Computed values

## In2CdSnO4 (P4mm)
HSE06 results
remark: doubtful: the step to a band edge, which was taken from another method's bands, may not hold here
calculated smallest direct gap: 0.785 eV